We ran HSE on rhombohedral Cd2InTaO6 in R3, rhombohedral and found that its electron band mass is 0.32 m₀. When L10 FeNi (uniaxial [001] strain of +2.4%) is calculated with PET-OMat-S (machine-learned potential), the strain energy Es is 3.497 meV per atom and the longitudinal stress in uniaxial tension (+) or compression (−) is 4.258 GPa. When tetragonal Zn2STe in I-42d, tetragonal is calculated with r²SCAN, the volume per atom is 23.7 Å³/atom. When LaTa2Ge2 in I4/mmm is calculated with PET-OMAD-S (machine-learned potential), the formation energy from the elements is -0.51 eV atom⁻¹.